DFT results

PBEsol+D3(BJ) predicts that BaCd2 [Imma, no. 74] has a calculated bandgap of 0.0 eV.